ScHfCu (space group P4/nmm), (100) surface, 7.8 Å film
functional: N12
mean density of states in a window of roughly ±0.2 eV centred on E_F: 1.389 states/eV per atom